First-principles data

Within r²SCAN, BaZnGe2O6 (#148) is found to have a Voigt–Reuss–Hill shear modulus of 47.74 GPa, a VRH-averaged elastic modulus E of 125.4 GPa, a C11 of 258.6 GPa, a C12 of 91.50 GPa and a C13 of 32.82 GPa.

Within PET-MAD-S 1.6 (machine-learned potential), In2Al4P5Sb (P3m1) is found to have a minimum optical phonon frequency ω_min at the Γ point (imaginary modes negative) of 37.56 1/cm.

Rh10SiGe5 (#6) was studied in HSE, where its density of states N(E) averaged over approximately EF ± 0.4 eV equals 0.377 states/eV per atom.

Within HSE06+D3, C12H12N2S2 (#2) (under 3 GPa) is found to have a theoretical E_gap of 3.16 eV.

MnP-type PdSn (+1.6% axial strain along [010] at fixed cross-section) was studied in r²SCAN, where its density of states N(E) averaged over approximately EF ± 0.2 eV equals 0.241 states/eV per atom, its strain energy equals 2.070 meV atom⁻¹ and its uniaxial stress (+ tensile, − compressive) equals 2.094 GPa.

Within SCAN+rVV10, Y2AuMg (Fm-3m) is found to have a ΔEf of -0.59 eV/atom.

Within MACE-MPA-0 (machine-learned potential), MoCo5 (#65) is found to have a ΔEf of 0.05 eV/atom.

Within GGA-PBEsol, ScNbN2 (#187) is found to have a density of states N(E) averaged over approximately EF ± 0.4 eV of 0.192 states/eV per atom and an E − E(P63/mmc ordering) of 168.8 meV atom⁻¹.